Computed values

Ca5Ag2Sb (I4/mcm, tetragonal)
functional: r2SCAN
DOS(EF): 0.49 per eV per atom

ordered Zr0.75Ti0.25Zn2 (P3m1, trigonal)
functional: r2SCAN
DOS(EF): 0.47 per eV per atom

Pd4Cu3Bi (P4/mmm, tetragonal)
functional: r2SCAN
DOS(EF): 0.34 per eV per atom

MoMn3Pt12 (P4/mmm, tetragonal)
functional: r2SCAN
DOS(EF): 0.74 per eV per atom

Mg2PtAg (Fm-3m, cubic)
functional: r2SCAN
DOS(EF): 0.30 per eV per atom

Ca2Ir2Sb (C2/c, monoclinic)
functional: r2SCAN
DOS(EF): 0.41 per eV per atom

Rb3NaCa2F9 (P-3m1)
functional: r2SCAN
DOS(EF): 0.84 per eV per atom

Zr3Ir2PdZn2Al (Amm2, orthorhombic)
functional: r2SCAN
DOS(EF): 0.67 per eV per atom

TaPd8Au2 (C2/m, monoclinic)
functional: r2SCAN
DOS(EF): 0.31 per eV per atom

La2Pt5Zn3 (Ibam, orthorhombic)
functional: r2SCAN
DOS(EF): 0.28 per eV per atom

IrTeSe4 (C2/m, monoclinic)
functional: r2SCAN+rVV10
DOS(EF): 0.36 per eV per atom

Ag3NiPd3O8 (C2/m, monoclinic)
functional: r2SCAN+U
DOS(EF): 0.24 per eV per atom

CoV2Te6 (C2/m, monoclinic)
functional: r2SCAN+rVV10
DOS(EF): 0.49 per eV per atom

GeSiSe3 (P-31m)
functional: r2SCAN+rVV10
DOS(EF): 0.45 per eV per atom

Cu2NiBS4 (I-4, tetragonal)
functional: r2SCAN
DOS(EF): 0.20 per eV per atom

Ba2AgGa3Ge4 (P-4m2, tetragonal)
functional: r2SCAN
DOS(EF): 0.35 per eV per atom